pristine α-Al$_2$O$_3$(0001), Si atom (bonded to 3 O of the surface) of reacted SiF2 (split into Si (on O) and 2 × F (on Al)), coverage 0.73 per nm²
functional: r2SCAN ΔSCF on r2SCAN+rVV10 geometries
remark: its lab check passed, but had no case like this; other products may be lower
core-level Si 2p3/2 binding energy (from the vacuum level of the adsorbate-free surface, calibrated to one measured line): 106.46 eV

monoclinic IGZO (#10), H$_{i}$–Vac$_{Ga}$ pair, Ga and Zn ordered in rows, charge -2, atom: O with 1 H at 0.99 Å, 2 Zn at 2.01 Å and 1 Ga at 2.14 Å, 1.0 Å from the defect
functional: r2SCAN ΔSCF
remark: such values missed their lab check
core-level O 1s binding-energy shift (relative to the same site in the perfect crystal): 0.67 eV
core-level O 1s binding-energy shift (relative to the mean over O's sites in the perfect crystal): 0.75 eV
initial-state part of the O 1s shift (relative to the same site in the perfect crystal): 0.06 eV
final-state (screening) part of the O 1s shift (relative to the same site in the perfect crystal): 0.61 eV